Simulation summary

According to a collision-limit estimate on r2SCAN-D4//PBE0-D3(BJ), the gas-phase reaction Co(CO)2(NO)(PH3) → Co(CO)2(NO) + PH3 (remark: not checked against measurements; the functionals disagree widely; the program warned about an electronic state) has a log₁₀ of the upper-bound high-pressure-limit rate coefficient in s⁻¹ at 200 °C of 0.9, a log₁₀ of the upper-bound high-pressure-limit rate coefficient in s⁻¹ at 300 °C of 3.9 and a log₁₀ of the upper-bound high-pressure-limit rate coefficient in s⁻¹ at 400 °C of 6.0.
At the a collision-limit estimate on PBE0-D3(BJ) level, the gas-phase reaction MoO2(tBu-amd)2 → MoO2(tBu-amd) + tBu-amd (tBu-amd: N,N'-di-tert-butylacetamidinato) (remark: not checked against measurements) shows a log₁₀ of the upper-bound high-pressure-limit rate coefficient in s⁻¹ at 200 °C of -2.3, a log₁₀ of the upper-bound high-pressure-limit rate coefficient in s⁻¹ at 300 °C of 2.1 and a log₁₀ of the upper-bound high-pressure-limit rate coefficient in s⁻¹ at 400 °C of 5.2.
At the a collision-limit estimate on r2SCAN-D4//PBE0-D3(BJ) level, the gas-phase reaction GaCl2(dmp) → GaCl2 + dmp (dmp: 3-dimethylaminopropyl) (remark: not checked against measurements) shows a log₁₀ of the upper-bound high-pressure-limit rate coefficient in s⁻¹ at 200 °C of -20.7, a log₁₀ of the upper-bound high-pressure-limit rate coefficient in s⁻¹ at 300 °C of -13.4 and a log₁₀ of the upper-bound high-pressure-limit rate coefficient in s⁻¹ at 400 °C of -8.3.
At the a collision-limit estimate on ωB97M-V//PBE0-D3(BJ) level, the gas-phase reaction PH2(OMe) → PH2 + OMe (remark: not checked against measurements) shows a log₁₀ of the upper-bound high-pressure-limit rate coefficient in s⁻¹ at 200 °C of -18.1, a log₁₀ of the upper-bound high-pressure-limit rate coefficient in s⁻¹ at 300 °C of -11.7 and a log₁₀ of the upper-bound high-pressure-limit rate coefficient in s⁻¹ at 400 °C of -7.2.
At the a collision-limit estimate on ωB97M-V//PBE0-D3(BJ) level, the gas-phase reaction Ru(guan)2 → Ru(guan) + guan (guan: N,N'-diisopropyl-2-dimethylamidoguanidinato) (remark: not checked against measurements; a ground state's spin is unsure) shows a log₁₀ of the upper-bound high-pressure-limit rate coefficient in s⁻¹ at 200 °C of -26.3, a log₁₀ of the upper-bound high-pressure-limit rate coefficient in s⁻¹ at 300 °C of -17.9 and a log₁₀ of the upper-bound high-pressure-limit rate coefficient in s⁻¹ at 400 °C of -12.0.
According to a collision-limit estimate on ωB97M(2)//PBE0-D3(BJ), the gas-phase reaction Mo(CO)5(N2) → Mo(CO)4(N2) + CO (remark: not checked against measurements) has a log₁₀ of the upper-bound high-pressure-limit rate coefficient in s⁻¹ at 200 °C of 0.7, a log₁₀ of the upper-bound high-pressure-limit rate coefficient in s⁻¹ at 300 °C of 3.8 and a log₁₀ of the upper-bound high-pressure-limit rate coefficient in s⁻¹ at 400 °C of 6.0.
At the a collision-limit estimate on ωB97M(2)//PBE0-D3(BJ) level, the gas-phase reaction Ru(acac)2(cod) → Ru(acac)(cod) + acac (acac: acetylacetonato, cod: 1,5-cyclooctadiene) (remark: not checked against measurements) shows a log₁₀ of the upper-bound high-pressure-limit rate coefficient in s⁻¹ at 200 °C of -12.5, a log₁₀ of the upper-bound high-pressure-limit rate coefficient in s⁻¹ at 300 °C of -6.4 and a log₁₀ of the upper-bound high-pressure-limit rate coefficient in s⁻¹ at 400 °C of -2.2.
At the a collision-limit estimate on ωB97M(2)//PBE0-D3(BJ) level, the gas-phase reaction [Mg(NMe2)2]2 → 2 Mg(NMe2)2 (remark: not checked against measurements) shows a log₁₀ of the upper-bound high-pressure-limit rate coefficient in s⁻¹ at 200 °C of -8.8, a log₁₀ of the upper-bound high-pressure-limit rate coefficient in s⁻¹ at 300 °C of -3.9 and a log₁₀ of the upper-bound high-pressure-limit rate coefficient in s⁻¹ at 400 °C of -0.5.